compound; symmetry; case; theory; remark; result
amorphous Ga-Zn oxide (Ga:Zn = 2:1); -; "Zn atom (neighbours O at 1.97, 2.09, 2.12, 2.16 and 2.21 Å; nearest metal Zn at 2.82 Å; 2.71 Å from the defect) at an O vacancy holding two H (charge +1; as two H on metals; the missing O was bonded to 2 Ga and 2 Zn; nearest metals Ga at 2.2 Å, Zn at 2.4 Å, Ga at 2.4 Å, Zn at 2.6 Å and Ga at 3.6 Å)"; LAK on r2SCAN geometries; "a learned potential made the glass; this form is never the stable one in HSE06"; "s-channel spin population in the atom's projector augmented-wave sphere -0.002 electrons; spin-up minus spin-down p occupancy of the atom's PAW sphere -0.002 electrons; d-projected spin population within the atomic PAW sphere 0.001 electrons"
InGaZnO4 (amorphous, quench rate = 270 K/ps); -; "O atom (bonded to 1 In, 1 Ga and 1 Zn; 2.33 Å from the defect) at interstitial H (charge +1; as a hydroxyl; nearest metals Ga at 2.3 Å, Ga at 2.5 Å, In at 3.2 Å, Ga at 3.4 Å and In at 3.5 Å)"; r2SCAN; "such values missed their lab check; a learned potential made the glass; includes a lasting rearrangement of the glass"; "¹⁷O C_Q -3.81 MHz; EFG asymmetry parameter η 0.85"
gas-phase dissociative ionization e⁻ + InMe(NMe2) → In(NMe2) + CH3⁺ + 2 e⁻; -; -; r2SCAN-D4//ωB97X-D3(BJ); not checked against measurements; 0 K thermochemical threshold energy 10.91 eV
clean C54-TiSi2(001); -; "surface Ti atom (bonded to 8 Si, and to N of the adsorbate; 0.2 Å above the adsorbate-free surface's top heavy atom; one of 2 alike) beside intact adsorbed HfCp(NMe2)3, coverage 0.64 per nm²"; r2SCAN+rVV10; "the thin slab distorts; the surface is metastable, as it has a lower form; partly dissociated, with a bond stretched by over 18%"; "Ti-Si bond length (min) 2.66 Å; d_max(Ti–Si) 3.00 Å; substrate–adsorbate bond distance d(Ti–N) 2.19 Å"
the reaction CH3C(CH3)N* → CH3C(CH2)N* + H* on Al-terminated Al3Ta(110); -; -; rev-vdW-DF2; this method missed its lab check; reaction barrier measured from the adsorbed reactant 1.06 eV
W(110) (clean surface); -; "reaction [C4H10O3P]H* + HfCl4 → [C4H10O3P]HfCl3* + HCl at a full inhibitor layer of butylphosphonic acid (bound by BuPO3H2 → PC4H10O3* + ½ H2; 5.4 per nm²), 1.48 nm² cell, gas at 10 Pa"; transition-state theory on rev-vdW-DF2//r2SCAN+rVV10; "not checked against measurements; from a constrained structure, not a true saddle; with estimated vibrations"; log k (base 10, k in s⁻¹) for the surface reaction from the adsorbed state at 250 °C -19.9
Ruddlesden-Popper Ca3Sn2O7; -; stress-free, space group Cmc21, the ideal Ruddlesden-Popper cell's axes a ≤ b; PBEsol; not checked against measurements; "mean octahedron–anion–octahedron bond angle 145.7 degrees; greatest deviation of any interaxial angle from 90° 1.8 degrees"
the reaction PtCl2* + H* → PtCl* + HCl* on Si-terminated PtSi(011) (axes b < a < c); -; -; harmonic transition-state theory on rev-vdW-DF2; "this method missed its lab check on barriers; the saddle is only one stage's, and another may be higher; DFT didn't follow the whole path"; "log10(k_f/s⁻¹) at 200 °C, per site at unit coverages -2.5; log10(k_f/s⁻¹) at 300 °C, per site at unit coverages 0.4; log10(k_f/s⁻¹) at 400 °C, per site at unit coverages 2.3; log10 of the reverse rate constant in s⁻¹ at 300 °C, per site at unit coverages 10.4"
densified amorphous SiO2; -; one Kr atom, at one cell's bottleneck, in a ring of 7 Si and 7 O atoms, centred 1.91 Å from the nearest atom of the undisturbed glass, closest contact Kr to O 2.63 Å, at the transition state; r2SCAN+rVV10; the glass is a bond-switching model; "rigid-host harmonic ω_max of the guest 220 cm⁻¹; 2nd highest harmonic frequency from the guest-only partial Hessian 170 cm⁻¹"
SiO2 on Si0.75Ge0.25(001) biaxially strained to the Si lattice constant; -; "Ge atom (bonded to 3 Si at 2.38 to 2.39 Å and 1 Ge at 2.42 Å; 3.7 Å from the defect's centre; 4.8 Å into the Si0.75Ge0.25 from the interface) at a Si vacancy (charge -1; spin moment 1 μB; 4.8 Å into the Si0.75Ge0.25 from the interface) in a stack"; HSE06; "one small model of the interface; the alloy is an ordered stand-in"; ground-state Ge partial charge from intrinsic atomic orbitals -0.06 e
amorphous oxide with a metal composition of In:Ga:Zn = 10:1:1; -; "In atom (neighbours O at 2.13, 2.16, 2.17, 2.17 and 2.64 Å; H at 1.80 Å; nearest metal In at 3.22 Å; 1.8 Å from the defect) at interstitial H (charge -1; as H on metal; nearest metals In at 1.8 Å, In at 1.8 Å, In at 3.2 Å, In at 3.3 Å and In at 3.5 Å)"; HSE06 on r2SCAN geometries; "such values missed their lab check, which had only other elements; a learned potential made the glass; usually not the lowest form at this charge; includes a lasting rearrangement of the glass"; "¹¹⁵In quadrupole coupling C_Q (eQV_zz/h) 242 MHz; EFG asymmetry parameter η 0.28"
OH-terminated amorphous Al2O3 (7.2 OH nm⁻²); -; "reaction O-[C5H15N2Si]* + MoO2Cl2 → O-MoO2Cl* + [C5H15N2Si]Cl at a full inhibitor layer of tris(dimethylamino)(methyl)silane (bound by SiMe(NMe2)3 + H* → SiC5H15N2* + C2H7N; 1.8 per nm²), less one molecule per cell,, 1.11 nm² cell"; rev-vdW-DF2//r2SCAN+rVV10; "not checked against measurements; an unconfirmed saddle; one patch of a glass that a learned potential made; the slab has a lower form"; "E_TS − E(separated reactants) -0.19 eV; transition-state energy relative to the adsorbed state 1.04 eV"
amorphous In-Zn-O with In:Zn = 1:2; -; "O atom (bonded to 2 In and 1 Zn; to 3 In and 1 Zn without the defect; 3.18 Å from the defect) at an O vacancy holding one H (charge +1; as H on metal; the missing O was bonded to 3 In and 1 Zn; nearest metals Zn at 2.1 Å, In at 2.1 Å, In at 2.6 Å, In at 3.1 Å and In at 3.2 Å)"; LAK on r2SCAN geometries; "such values missed their lab check; a learned potential made the glass"; ¹⁷O C_Q 4.13 MHz
AlN; -; vacant Al site paired with a C atom occupying a N lattice site, charge -2, atom: N with 3 Al at 1.80 to 1.82 Å, 2.1 Å from the defect; PBEsol ΔSCF on r2SCAN geometries; such values missed their lab check; N 1s core-electron binding energy shift (ΔCEBE) relative to the pristine lattice -2.48 eV
Cu; Fm-3m; P–vacancy complex, P next to 12 Cu, including the vacancy's formation, P taken from P2 gas; r2SCAN; not checked against measurements; "dissolution energy neglecting zero-point vibrations -0.90 eV; ZPE-corrected solution energy -0.89 eV"
gaseous MoCp(CO); -; name: carbonyl(cyclopentadienyl)molybdenum; r2SCAN-D4//ωB97X-D3(BJ); a ground state's spin is unsure; "electronic energy of the sextet relative to the doublet 0.00 eV; electronic energy of the quartet relative to the doublet 0.28 eV"
[Fe(C3H6NO3)(H2O)4]²⁺(aq); -; "octahedral, sextet, ligand bound by 1 alcohol O and 1 carboxyl O, protonated at amine N; ligand, in any protonation state: L-serinate"; ωB97M-V/SMD//B3LYP-D4 with 12 explicit outer waters; -; total charge on the outer waters from IAO population analysis 0.50 e
gas-phase OH elimination from RhO(OH)⁻ yielding RhO⁻; -; -; ωB97M-V//ωB97X-D3(BJ); not checked against measurements; ΔE of dissociation at 0 K 4.17 eV
gaseous antimony tribromide (SbBr3); -; "Br atom (bonded to Sb; one of 3 alike), isolated molecule"; r2SCAN ΔSCF on r2SCAN+rVV10 geometries; its lab check passed, but lacked some of these elements; "vacuum-referenced Br 3d5/2 core-level binding energy calibrated against one experimental peak 75.84 eV; Br 3d5/2 core-electron binding energy shift (ΔCEBE) relative to Br bound to H in an isolated HBr molecule -1.52 eV; Br 3d5/2 BE shift, initial-state part (reference: Br bonded to H in gas-phase HBr) -0.06 eV; final-state term of ΔBE(Br 3d5/2) vs. gas-phase HBr (reference Br bonded to H) -1.46 eV"
substitutional Ru on the Al site at the Σ5(310)[001] symmetric tilt grain boundary of CsCl-type RuAl; -; 1.18 solute atoms per nm²; RPBE; not checked against measurements; minimum E_seg with respect to an equivalent bulk RuAl site (negative if bound) -0.65 eV
Si–Si bond rupture in aqueous medium with HF2⁻ as the etching species (silicon represented by the cluster SiH(OH)2–SiH3); -; 3 further explicit waters, etchant at 1 mol/L, associative path; ωB97M-V/SMD//B3LYP-D4; "this method missed its lab check; the change with temperature is unreliable"; "Gibbs free energy barrier at 80 °C (largest rise from the reactants or any preceding minimum) 61.1 kJ mol⁻¹; log10 of the Eyring rate constant per bond (s⁻¹) at 80 °C and 1 M etchant 3.8"
β-Si3N4(0001) with surface densities of 6.0 nm⁻² for NH2 and 6.0 nm⁻² for NH; -; "band of the Si-N stretch of NH bonded to Hf and Si (mixed with the motion of the slab's own bonds; one mode per cell) at the reacting site after the step N-H* + Hf(NMe2)4 → N-Hf(NMe2)3* + HNMe2, 1.5 nm² cell"; PBEsol; "such values missed their lab check in r2SCAN+rVV10; the product may have lower forms"; harmonic normal-mode frequency 868 cm⁻¹
rock-salt MgO with 2 Be for Mg in 16 formula units; -; one quasi-random cell, (111) film at -2% biaxial strain, space group P1, pseudocubic axes a ≤ b ≤ c; r2SCAN+rVV10; "not checked against measurements; includes local shifts around the defects"; "average polar shift of Mg in the a direction 0.024 Å; b component of the average Mg polar displacement 0.024 Å; mean polar off-centring of magnesium along the c axis 0.008 Å; formal-charge ionic polarization 17.8 μC/cm2"
isolated neutral Fe–Cs atom pair; -; lowest electronic state found, the interaction energy over the bare nuclei's repulsion; scalar-relativistic r2SCAN; not checked against measurements; "screening function at an interatomic distance of 1.3 Å 0.00261; screening function at an interatomic distance of 1.4 Å 0.00181; screening function at an interatomic distance of 1.5 Å 0.00125; screening function at an interatomic distance of 1.6 Å 0.000852; screening function at an interatomic distance of 1.8 Å 0.000399; screening function at an interatomic distance of 2 Å 0.000177"
1,3-CHD* → cyclo[CH2CHCHCHCHCH]* + H* on the Ir(211) surface; -; chd: 1,3-cyclohexadiene; rev-vdW-DF2; -; "C–H distance in the transition state, breaking bond 1.39 Å; abs(ν_imag) at the TS, rigid slab 545 cm⁻¹; transition-state net Bader charge of the adsorbate 0.03 e; zero-point energy contribution to the forward activation barrier -0.15 eV"
clean (110) surface of NiAl; -; "surface Ni atom (bonded to 6 Al and 3 Ni, and to P of the adsorbate; 0.2 Å below the adsorbate-free surface's top heavy atom; one of 2 alike) beside reacted PCl3 (split into P (on Al and Ni) and 3 × Cl (on Al and Ni)), coverage 1.08 per nm²"; r2SCAN on r2SCAN+rVV10 geometries; other products may be lower; "atoms-in-molecules (AIM) charge on Ni in the ground state -1.56 e; net Bader charge of the core-ionized nickel atom, core-hole charge included -0.83 e"
OH-terminated amorphous TiO2 (4.1 OH nm⁻²); -; "reaction O-H* + MoO2Cl2 → O-MoO2Cl* + HCl at a full inhibitor layer of butanethiol (bound by BuSH + OH* → C4H9S* + H2O; 2.7 per nm²), 1.46 nm² cell, gas at 10 Pa"; transition-state theory on optB88-vdW//r2SCAN+rVV10; "not checked against measurements; an unconfirmed saddle; one patch of a glass that a learned potential made; with estimated vibrations"; "Arrhenius parameter E_a for the rate constant from the adsorbed state at 400 °C 0.77 eV; log k (base 10, k in s⁻¹) for the surface reaction from the adsorbed state at 400 °C 7.4; log10 of the reverse rate constant in s⁻¹ at 400 °C 12.4; log10 of the reaction probability at 400 °C -0.8"
bare GaN(10-10); -; "Si atom (in ClH2Si; bonded to 2 H and Cl, and to N of the surface) of reacted SiH2Cl2 (split into ClH2Si (on Ga and N) and Cl (on Ga)), coverage 1.01 per nm²"; HSE06 ΔSCF on r2SCAN+rVV10 geometries; "its lab check passed, but had no case like this; other products may be lower"; E_B(Si 2p3/2) (adsorbate-free surface E_vac = 0, calibrated to one experimental line) 106.83 eV
Ru(0001) (clean surface); -; full inhibitor layer of hexanethiol (bound by HexSH → C6H13S* + ½ H2), 1.57 nm² cell, 5.7 molecules per nm²; r2SCAN+rVV10; -; "mean S–Ru bond distance between adsorbate and surface 2.37 Å; average Bader charge on each molecule's largest adsorbed fragment -0.35 e; change in the surface-normal dipole moment per cell compared with the uninhibited surface, positive if its positive end is on the vacuum side 2.05 e Å"
gaseous Ru(CO); -; name: carbonylruthenium; ωB97M-V//ωB97X-D3(BJ); "not checked against measurements; unsure, as CCSD(T) disagrees"; adiabatic electron affinity (AEA) 0.92 eV
tetragonal (P42/nmc) Hf0.5Zr0.5O2 with Y on 6.25% of the cation sites, Ga on 6.25% of the cation sites and compensating vacancies on 3.12% of the O sites; -; stress-free, one quasi-random Hf14Zr14Y2Ga2O62 cell; r2SCAN+rVV10; "not checked against measurements; the tetragonal cell is distorted, and is tetragonal only on average; the cell is held, and may deform if free"; average high-frequency dielectric constant ε_∞ 4.78
Rh; Fm-3m; randomly placed interstitial C atoms, 5.8 per 100 lattice sites; PBEsol; -; "minimum C–C nearest-neighbor distance 2.83 Å; d_min(C–Rh) 1.93 Å; minimum Rh–Rh nearest-neighbor distance 2.56 Å"